Calculated properties

[HSE06 ΔSCF on r²SCAN geometries] a-In-Zn-O (cation ratio In:Zn = 1:3), Zn atom (with a share of the trapped electrons; neighbours O at 2.00, 2.03 and 2.10 Å; nearest metal Zn at 2.52 Å; 2.41 Å from the defect) at interstitial H (charge -1; as a hydroxyl; nearest metals Zn at 2.2 Å, Zn at 2.4 Å, Zn at 2.4 Å, Zn at 2.4 Å and Zn at 2.4 Å) (remark: not checked against measurements; a learned potential made the glass; it may ionize in a larger cell; metals trap two of the electrons, and in HSE06 such forms are almost never as stable as charge +1; without the cell's charged background, about 0.2 eV higher per unit of positive charge): ΔBE(Zn 2p) relative to the Zn mean in the defect-free film = -0.28 eV
[PBEsol on HSE06 geometries] β-Ga₂O₃ (C2/m, #12), Ga-site Mn, charge +1, spin 3/2, on the Ga site with 6 O at a mean 2.00 Å, about Cs symmetry, nucleus: Mn with 6 O at 1.87 to 1.97 Å, part of the defect and with the most spin (remark: transition-metal guests' couplings missed their lab check; the orbital term is left out, and may be large): isotropic part of the manganese-55 hyperfine interaction = -117 MHz, ⁵⁵Mn anisotropic hyperfine coupling b (A∥ = a + 2b) = 3.95 MHz
[detailed balance with unit sticking on RPBE//rev-vdW-DF2] PF₃ on Mo(110) (remark: the same calculation in rev-vdW-DF2 missed its lab check on binding energies): desorption rate constant at 200 °C, log10(k/s⁻¹) = 7.5, desorption rate constant at 300 °C, log10(k/s⁻¹) = 9.0, desorption rate constant at 400 °C, log10(k/s⁻¹) = 10.0
[ωB97M(2) with measured sublimation enthalpies and rev-vdW-DF2's formation energy of the solid] the reaction 7 Al(CH3)3(g) + TiF4(g) → Al3Ti(s) + 4 AlF(g) + 21 CH3(g) (remark: the same calculation in ωB97M-V missed its lab check): enthalpy change of the reaction at 298 K = 40.59 eV
[DFT (r2SCAN)] monoclinic (P21/c) HfO2 with Al on 12.5% of the cation sites and compensating vacancies on 3.12% of the O sites, stress-free, one quasi-random Hf28Al4O62 cell (remark: not checked against measurements): shortest pseudocubic lattice parameter = 5.046 Å, second-longest pseudocubic lattice parameter = 5.146 Å, longest pseudocubic lattice constant = 5.235 Å
[r²SCAN+rVV10] freestanding (110)-oriented film of rocksalt MgO (Fm-3m, 3 cation layers thick), clean surface (remark: not checked against measurements; the k-mesh can miss a band edge): mean IE of the two faces = 4.62 eV, electron affinity χ (two-surface average) = 2.79 eV, theoretical band gap Eg (counting any surface states) = 1.8 eV
[PBE0-D3(BJ) on r²SCAN+rVV10 geometries] organosilicate glass (SiCOH) with two methyl groups to three Si (modelled as Si27C18O45H54), reaction Si-CH3 + H2O → Si-OH + CH4 of one molecule with one Si-CH3 bond, at one 1.84 Å bond picked as typical, with the attacked Si bonded to 3 O and 1 C, and the leaving C to 3 H and 1 Si at angles of 110°, 111° and 111° to the bond (remark: the same calculation in r2SCAN+rVV10 missed its lab check on reaction energies; the glass is a bond-switching model): overall reaction energy from the separated molecule and glass to the reacted glass and gaseous by-product (negative if exothermic) = -1.01 eV
[r²SCAN+rVV10] bare rutile TiO2(110), ligand transfer O* + CCl4 → O-CCl3* + Cl*, which hands Cl to a top Ti atom (originally bonded to 5 O), 1.15 nm² cell (remark: sensitive to the slab's thickness; the saddle may be that of another motion): Cl-Ti separation at the saddle point (bond formed in the reaction) = 2.32 Å, C-O separation at the saddle point (bond formed in the reaction) = 2.90 Å, C-Cl separation at the saddle point (bond broken in the reaction) = 3.64 Å, lower bound on ν‡, the imaginary frequency at the saddle point = 40 cm^-1
[r²SCAN+rVV10] N adsorbed on free-standing single-layer 2H-MoS₂ (remark: the same atoms are lower as another defect; such values missed their lab check): donor level (+/0) above Ev = 0.17 eV, donor level (+/0) below Ec = 1.60 eV, absolute (+1/0) transition level (vacuum level = 0) = -5.99 eV, acceptor level (0/−) above Ev = 1.24 eV, acceptor level (0/−) below Ec = 0.52 eV, absolute (0/-1) transition level (vacuum level = 0) = -4.92 eV
[hybrid DFT (HSE06)] monoclinic HfO2 (P21/c), Cu on Hf's site, net spin 2 μB at charge +1 and 1 μB at charge 0 (remark: the same atoms are lower as another defect; the spin is unsure; from an extrapolated curve; such values missed their lab check): E_rel (q = +1, from the q = 0 geometry) = 0.86 eV, Huang–Rhys S of the final charge state +1 after a vertical transition at the geometry of charge state 0 = 28
[r²SCAN+rVV10//rev-vdW-DF2] NbCp adsorbed on Si-terminated NbSi2(10-12) (remark: the same calculation in rev-vdW-DF2 missed its lab check): energy of formation from Nb(s), CH₄(g) and H₂(g) = 3.71 eV
[ωB97X-D3(BJ)] gaseous SiMe(OSiH3)⁻, doublet, anion of: methyl(siloxo)silicon: E_ZPE = 1.765 eV